Simulation summary

Ca2LaIn3 [Cmmm] was studied in r2SCAN, where its principal EFG component Vzz at the La site equals -2.40 ×10²¹ V/m², its La-site field-gradient asymmetry parameter equals 0.55, its La NQCC (absolute value) equals 11.9 MHz and its position of the highest-frequency peak in the lanthanum NQR spectrum equals 2.48 MHz.
tetragonal K2LiTaO4 [I-4] was studied in r2SCAN, where its Bader volume averaged over K sites equals 19.6 Å³, its Bader volume averaged over Li sites equals 3.2 Å³, its Bader volume averaged over Ta sites equals 11.9 Å³ and its Bader volume averaged over O sites equals 19.0 Å³.
tetragonal Fe6AlSi [P4/mmm] was studied in r2SCAN (remark: elastically unstable), where its density equals 6.90 g/cm3.
Within r2SCAN, cubic Fe3Ge [Pm-3n] is found to have a N_3d(EF) of Fe in states/(eV·Fe atom) of 0.30, a N_4s(EF) of Ge in states/(eV·Ge atom) of 0.027 and a N_4p(EF) of Ge in states/(eV·Ge atom) of 0.23.
Within r2SCAN, monoclinic Ag8AuIn2 [C2/m] is found to have a minimum silver–indium bond distance d_min of 2.87 Å, a shortest Ag–Ag distance of 2.89 Å and a minimum silver–gold bond distance d_min of 2.89 Å.
Cu4PtO5 [P2/m] was studied in r²SCAN shifted to the HSE06 gap, where its long-wavelength index of refraction equals 2.76, its electronic part of the relative permittivity (εel) equals 7.62, its index of refraction at 589 nm equals 3.34, its long-wavelength birefringence equals 0.335, its optical birefringence at 589 nm equals 0.793 and its optical absorption edge at 1 μm⁻¹ (direct transitions only) equals 2.16 eV.
hexagonal K4NaCuAs2 [P6_3/mmc] was studied in r²SCAN+rVV10, where its energy separation ΔE to the next valence band equals 0.00 eV.
cubic PtBe5 [F-43m] was studied in r2SCAN, where its n(Pt 5d) per atom summed over filled states equals 8.7 and its barycentre of the filled part of the Pt 5d band referenced to the valence band edge Ev equals -5.19 eV.
Within r²SCAN+rVV10, tetragonal Ba8P4OF2 [I4/mmm] is found to have a bandgap pressure coefficient αP of -24.3 meV/GPa, a theoretical band gap volume deformation potential of 1.14 eV, a theoretical slope of the minimum direct gap vs. ln(V/V0) of 1.14 eV and a bulk modulus (K) of 46.9 GPa.
Within r²SCAN+rVV10, Sn3TeSe6 [P21/m] is found to have a N(EF) including spin-orbit coupling of 0.013 per eV per atom.
monoclinic SrMgAu11 [C2/m] was studied in r2SCAN, where its n(Au 5d) per atom summed over filled states equals 9.8 and its occupied Au 5d band center relative to the Fermi level equals -4.36 eV.
Within HSE06, Dy3FeGaSe7 [P63] (remark: 4f levels left out) is found to have a theoretical band gap of 2.33 eV.
cubic VCrMn2 [Fm-3m] was studied in r2SCAN (remark: may be wrong, to judge by measurements), where its average vanadium spin moment with its induced spin polarisation included equals 2.47 μB, its average chromium spin moment with its induced spin polarisation included equals 3.26 μB and its average manganese spin moment with its induced spin polarisation included equals 3.36 μB.
monoclinic Y3IrGa3 [C2/m] was studied in r2SCAN, where its n(Y 4d) per atom summed over filled states equals 1.9, its occupied Y 4d band center relative to the Fermi level equals -1.94 eV, its n(Ir 5d) per atom summed over filled states equals 8.0, its occupied Ir 5d band center relative to the Fermi level equals -2.55 eV, its n(Ga 4s) per atom summed over filled states equals 1.1 and its occupied Ga 4s band center relative to the Fermi level equals -6.46 eV.
Within r²SCAN+rVV10, orthorhombic CsRb2InSb2 [Ibam] is found to have a formation energy from the elements of -0.56 eV per atom.
orthorhombic ZrCo6Ge6 [Immm] was studied in r2SCAN, where its Bader volume averaged over Zr sites equals 13.2 Å³, its Bader volume averaged over Co sites equals 11.3 Å³ and its Bader volume averaged over Ge sites equals 14.5 Å³.
hexagonal Ta6O13(TeO3)2 [P6_3/m] was studied in r²SCAN+rVV10 shifted to the HSE06 gap, where its optical absorption edge at 1 μm⁻¹ (direct transitions only) equals 4.52 eV, its theoretical E_onset − Eg equals 0.15 eV, its optical absorption edge at 10 μm⁻¹ (direct transitions only) equals 4.93 eV, its direct absorption coefficient at 589 nm equals 0.00 per μm and its theoretical maximum power conversion efficiency of a 0.5 μm thick solar cell from direct absorption equals 0.0 %.
orthorhombic Fr2NiSe2 [Immm] was studied in r²SCAN+rVV10, where its theoretical direct band gap equals 1.09 eV, its theoretical band gap including spin-orbit coupling equals 0.71 eV and its theoretical direct gap Eg,dir with spin-orbit coupling included equals 1.08 eV.
orthorhombic AgCuSbO4 [Imma] was studied in r2SCAN, where its minimum copper–oxygen bond distance d_min equals 1.99 Å, its minimum antimony–oxygen bond distance d_min equals 2.01 Å and its minimum silver–oxygen bond distance d_min equals 2.24 Å.
rhombohedral PtTe2 [R-3m] was studied in r²SCAN+rVV10, where its principal EFG component Vzz at the Te site equals -5.02 ×10²¹ V/m² and its Te-site field-gradient asymmetry parameter equals 0.01.
Within r²SCAN+rVV10 shifted to the HSE06 gap, C13H9BrOS [P21] is found to have a long-wavelength index of refraction of 1.96, an electronic part of the relative permittivity (εel) of 3.83, an index of refraction at 589 nm of 2.10, a long-wavelength birefringence of 0.020, an optical birefringence at 589 nm of 0.104 and a Vd of 7.2.
Within r2SCAN, orthorhombic LuOsB4 [Pbam] is found to have a N_5d(EF) of Lu in states/(eV·Lu atom) of 0.13, a N_4f(EF) of Lu in states/(eV·Lu atom) of 0.005, a N_5d(EF) of Os in states/(eV·Os atom) of 0.36 and a N_2p(EF) of B in states/(eV·B atom) of 0.074.
Within r2SCAN, orthorhombic LaBO3 [Cmcm] is found to have a stiffness coefficient c44 of 85.3 GPa, a stiffness coefficient c55 of 75.1 GPa and a stiffness coefficient c66 of 61.9 GPa.
Within r²SCAN+U, Cr(SO4)F [P-1] is found to have a n(F 2p) per atom summed over filled states of 5.6 and a barycentre of the filled part of the F 2p band referenced to the valence band edge Ev of -4.09 eV.
Within r²SCAN+U, Cs2U3MoO12 [R-3m] is found to have a site-resolved magnetic moment (U) of 0.09 μB and a site-resolved magnetic moment (Mo) of 1.04 μB.
Within r2SCAN, hexagonal TiTe [P6_3/mmc] is found to have a σ_abs/V for a small spherical nanoparticle in water at λ = 400–700 nm of 16 μm²/μm³ and a σ_abs/V for a small spherical nanoparticle in water at λ = 700–1350 nm of 8.7 μm²/μm³.
Mg2PdGa [P21/m] was studied in r2SCAN, where its colour parameter L* equals 86, its color coordinate a* equals -1, its color parameter b* equals 6 and its CIE 1976 a,b chroma equals 6.
triclinic MoO2Te [P-1] was studied in r²SCAN+U, where its stiffness coefficient c45 equals -12.5 GPa, its stiffness coefficient c46 equals -0.3 GPa and its stiffness coefficient c56 equals -1.1 GPa.
orthorhombic Ca2LaSe3 [Immm] was studied in r²SCAN+rVV10, where its resistivity × MFP, worst axis equals 27.7 ×10⁻¹⁶ Ω m².
Within r2SCAN, hexagonal SrAg2 [P6/mmm] is found to have an ωp of 5.18 eV, a √⟨v_F²⟩ of 8.92 ×10⁵ m/s, a ρ0λ product of 16.7 ×10⁻¹⁶ Ω m², an ωp,min of 4.22 eV, a plasma frequency along the direction where it is highest of 5.61 eV and a resistivity–mean free path product along the best axis of 14.6 ×10⁻¹⁶ Ω m².
Within r2SCAN, LiSn(CO3)(PO4) [P21/m] is found to have a minimum carbon–oxygen bond distance d_min of 1.23 Å, a minimum phosphorus–oxygen bond distance d_min of 1.51 Å, a minimum lithium–oxygen bond distance d_min of 1.92 Å and a minimum tin–oxygen bond distance d_min of 1.99 Å.
monoclinic Ba2Fe2O5 [C2/c] was studied in HSE06, where its theoretical band gap equals 4.38 eV.